Simulation summary

Calculations on an isolated pair of neutral Te and W atoms (lowest electronic state found, positive if the W end is positive) with scalar-relativistic r²SCAN yield a dipole moment function μ(R) at R = 1.5 Å of -0.29 D, a dipole moment function μ(R) at R = 1.6 Å of 0.63 D, a dipole moment function μ(R) at R = 1.8 Å of 1.00 D, a dipole moment function μ(R) at R = 2 Å of 1.18 D, a dipole moment function μ(R) at R = 2.2 Å of 2.58 D and a dipole moment function μ(R) at R = 2.4 Å of 3.17 D.
Calculations on a Se-on-O substitution (SeO) in monoclinic zirconia (most stable geometry for each charge state) with HSE06 hybrid DFT (remark: not checked against measurements) yield a relaxation volume (charge state -1, electron reservoir at the VBM) of 8.2 Å^3 and a relaxation volume at charge -1, Fermi level at the bottom of the conduction band of 8.8 Å^3.
With HISS, we obtain for H_i near the interfaces of HfO2 with a SiO2 interlayer on Si(110) (1.7 Å into the amorphous HfO2 from interface 3, the second interface of SiO2 with HfO2, bonded to 1 O at charge +1, bonded to 2 Hf at charge -1) (remark: one site in one model; shallow levels aren't counted) a stable charge q for E_V ≤ E_F ≤ E_C of Si of 1 e.
With ωB97M-V//ωB97X-D3(BJ), we obtain for the gas-phase reaction BClBr⁻ → BBr + Cl⁻ (remark: not checked against measurements) an energy of dissociation at 0 K of 1.47 eV.
Calculations on an O atom (of a hydroxyl; neighbours Ga at 1.92 Å (which has 4 O), In at 2.15 Å (5 O); H at 0.973 Å; 0.97 Å from the defect) at interstitial H (charge +1; as a hydroxyl; nearest metals Ga at 2.6 Å, In at 2.8 Å, Ga at 2.9 Å, Zn at 3.0 Å and Zn at 3.4 Å) in low-density a-InGaZnO4 model with ρ = 4.75 g·cm⁻³ with LAK ΔSCF on r²SCAN geometries (remark: a learned potential made the glass; without the cell's charged background, about 0.2 eV higher per unit of positive charge) yield an O 1s binding energy relative to the average for oxygen in the defect-free film of 2.11 eV.
With rev-vdW-DF2, we obtain for Cu(dmap)2 adsorbed on Al-terminated θ-CuAl2(001) precovered with 21.9 Cu per nm² (1.83 nm² cell, dmap: 1-dimethylamino-2-propoxide) (remark: this method missed its lab check on clean surfaces; the surface itself rearranges; a bond is so stretched that an adsorbate may be little more than its pieces; the layer has a lower arrangement that the search missed; the layer is metastable; it binds differently on the clean surface) a shift in adsorption energy vs. the clean surface (positive if weaker) of 0.40 eV.
With RPBE + transition-state theory with r²SCAN vibrations, we obtain for interstitial La (La_i) in LaAl2 (space group Fd-3m, cubic) (remark: the same calculation in r2SCAN missed its lab check on diffusion in compounds; its lowest form is La on Al's site plus Al interstitial; a lower path may exist) a lg D of the migrating defect, D in cm² s⁻¹, 300 °C of -17.5.
Calculations on CH3C(N)N on Co(0001) with rev-vdW-DF2 (remark: this method missed its lab check) yield an E_form (ref. CH4(g), NH3(g), H2(g)) of 2.22 eV.